a free-standing (010) film of 2 cation layers cut from antipolar orthorhombic (Pbca) Hf0.5Zr0.5O2, indexed on a 10.0 × 5.2 × 5.1 Å cell, Hf and Zr in alternate planes, bare / r2SCAN+rVV10 (remark: not checked against measurements; the film left that phase as it relaxed, and what it became depends on the search) / mean cation q_Bader (cation layer 1 from the higher-E_vac face): 2.57 e / mean cation q_Bader (cation layer 2 from the higher-E_vac face): 2.57 e
vacuum-separated HfO₂ (010) slab containing 6 cation planes and constructed from the nonpolar orthorhombic structure (space group Pbcn), 4.9 x 5.7 x 5.2 Å reference cell for hkl, uncovered surfaces / r2SCAN+rVV10 (remark: not checked against measurements) / average Bader charge on the cations of cation plane 1, counting inwards from the surface (mean of the two sides): 2.59 e / average Bader charge on the cations of cation plane 2, counting inwards from the surface (mean of the two sides): 2.66 e / average Bader charge on the cations of cation plane 3, counting inwards from the surface (mean of the two sides): 2.66 e
freestanding (101)-oriented tetragonal ZrO₂ (P42/nmc) thin film with a thickness of 5 cation layers, indices referred to a 3.6 × 3.6 × 5.2 Å cell, 1 O adsorbed as peroxide per 45 Å² surface cell on each side / r2SCAN+rVV10 (remark: not checked against measurements) / average Bader charge on the cations of cation plane 1, counting inwards from the surface (mean of the two sides): 2.67 e / average Bader charge on the cations of cation plane 2, counting inwards from the surface (mean of the two sides): 2.69 e / average Bader charge on the cations of cation plane 3, counting inwards from the surface (mean of the two sides): 2.69 e